With DFT-HSE06, we obtain for F on O's site in amorphous InGaZnO4 (cooled at 3 K/ps) (at an O site originally bonded to Zn at 1.97 Å, In at 2.10 Å, In at 2.27 Å, In at 2.45 Å) (remark: a learned potential made the glass; not checked against measurements; one site in one model; includes a lasting rearrangement of the glass) a (1+/1-) CTL below the CBM of -0.50 eV.
With HISS, we obtain for N on O's site in amorphous Ga-Zn oxide (Ga:Zn = 5:1) (at an O site originally bonded to Ga at 1.90 Å, Ga at 1.92 Å, Zn at 2.01 Å, Zn at 2.12 Å) (remark: a learned potential made the glass; not checked against measurements, and a related check on crystals missed; one site in one model) a (1+/1-) CTL below the CBM of 1.96 eV and a (1+/1-) CTL above the VBM of 2.39 eV.
Calculations on missing oxygen atom in amorphous In-Ga-Zn oxide with In, Ga and Zn in the atomic ratio 2:1:2 (sample #2, 161 atoms) with DD-PBE0 (remark: a learned potential made the glass; not checked against measurements) yield a CTL (+2/0) depth from the CBM, most stable site at each charge of 0.20 eV.
Calculations on interstitial hydrogen in amorphous gallium zinc oxide (Ga:Zn = 1:5) (sample #6, 150 atoms) with HISS (remark: a learned potential made the glass; not checked against measurements; corrected for the glass's own relaxation) yield an E_c − E(+1/-1) between the ground-state sites of the two charge states (q = -1: hydride only) of -0.56 eV and a CTL (+1/-1) depth from the CBM, most stable site at each charge of -0.56 eV.
Calculations on O interstitial in amorphous In-Ga-Zn-O (In:Ga:Zn = 2:3:1) (where at net charge 0 the defect is a peroxide dumbbell, its two O ends bound to Ga at 1.93/1.96 Å and 2.00/2.07 Å respectively) with DFT-r2SCAN (remark: a learned potential made the glass; not checked against measurements, and a related check on crystals missed; a single hole may be bound too weakly; one site in one model; includes a lasting rearrangement of the glass) yield a (0/1-) CTL below the CBM of 0.35 eV, a (1-/2-) CTL below the CBM of 1.02 eV, an acceptor ionization energy (0/1-) of 1.24 eV and a (1-/2-) CTL above the VBM of 0.57 eV.
Calculations on interstitial hydrogen in amorphous indium zinc oxide (In:Zn = 1:1) (sample #1, 162 atoms) with DFT-HSE06 (remark: a learned potential made the glass; not checked against measurements; the RPA puts such levels lower in energy) yield an E_c − E(+1/-1) between the ground-state sites of the two charge states (q = -1: hydride only) of -1.07 eV and a CTL (+1/-1) depth from the CBM, most stable site at each charge of -0.40 eV.
With DD-PBE0, we obtain for fluorine substituting for oxygen in amorphous indium gallium zinc oxide (In:Ga:Zn = 1:1:4) (on a fourfold-coordinated O site with Zn (1.91, 1.95, 1.96 Å) and In (2.18 Å) neighbors in the pristine host) (remark: a learned potential made the glass; not checked against measurements; one site in one model; includes a lasting rearrangement of the glass) a (1+/1-) CTL below the CBM of -0.64 eV.
With DFT-HSE06, we obtain for Sn_B–V_N complex in free-standing monolayer h-BN (remark: the conduction band edge is a weakly bound state; such values missed their lab check) a donor ionization energy (1+/0) of 5.32 eV and a (0/1-) CTL below the CBM of 1.03 eV.
Calculations on O interstitial in amorphous In-Ga-Zn-O (In:Ga:Zn = 2:1:3) (at a site where it rests at charge 0 as a peroxide ion, with O bonded to Zn at 2.14 Å, In at 2.27 Å, In at 2.34 Å, and O bonded to Zn at 2.06 Å, Zn at 2.07 Å, Ga at 2.23 Å) with HISS (remark: a learned potential made the glass; not checked against measurements, and a related check on crystals missed; a single hole may be bound too weakly; one site in one model; includes a lasting rearrangement of the glass) yield a (1-/2-) CTL below the CBM of 1.26 eV and a (1-/2-) CTL above the VBM of 1.87 eV.
Calculations on O interstitial in amorphous In-Ga-Zn-O (In:Ga:Zn = 3:2:1) (at a site where it rests at charge 0 as a peroxide ion, with O bonded to In at 2.15 Å, Zn at 2.17 Å, In at 2.55 Å, and O bonded to Ga at 1.88 Å, Zn at 2.19 Å) with HSE06 (relaxed in HSE06) (remark: a learned potential made the glass; not checked against measurements, and a related check on crystals missed; the RPA puts such levels lower in energy; one site in one model) yield a (0/2-) CTL below the CBM of 0.85 eV.
Calculations on V_O in a-In-Zn-O (In:Zn = 1:3) (sample #1, 153 atoms) with DFT-HSE06 (remark: a learned potential made the glass; not checked against measurements; the RPA puts such levels lower in energy) yield a CTL (+2/0) depth from the CBM, most stable site at each charge of -0.21 eV.
Calculations on fluorine substituting for oxygen in amorphous indium gallium zinc oxide (In:Ga:Zn = 1:3:2) (oxygen site, original nearest neighbors: Ga 1.87 Å, In 2.07 Å, In 2.07 Å) with DFT-HSE06 (remark: a learned potential made the glass; not checked against measurements; one site in one model; the ion has left its site, so it's more like an interstitial near a neutral vacancy) yield a (1+/1-) CTL below the CBM of -0.28 eV.